DFT results

HSE06 (partly with r²SCAN force constants) + T-matrix and Boltzmann transport predicts that Mo_Si in 3C-silicon carbide [F-43m] (+2 charge state, 1 × 10²⁰ defects per cm³, excluding phonon scattering by free carriers) (remark: the same calculation in r2SCAN missed its lab check on dopants that give free carriers; the defect's scattering is probably a little low; from a small supercell, whose images affect the defect strongly) has a ⟨τ_ph-def⁻¹⟩ at 2 THz of 0.69 ns⁻¹, a ⟨τ_ph-def⁻¹⟩ at 3 THz of 4.9 ns⁻¹, a ⟨τ_ph-def⁻¹⟩ at 4 THz of 31 ns⁻¹, a ⟨τ_ph-def⁻¹⟩ at 6 THz of 350 ns⁻¹, a ⟨τ_ph-def⁻¹⟩ at 8 THz of 110 ns⁻¹ and a ⟨τ_ph-def⁻¹⟩ at 12 THz of 93 ns⁻¹.